crystal & symmetry & system & method & energy measured from that of the P-3m1 ordering with an unlike-pair fraction of 33% [meV per atom] \\
\hline
Au2In6Sn & P-3m1 & ordering with P3m1 symmetry, 33% of pairs unlike & PBEsol & 0.770 \\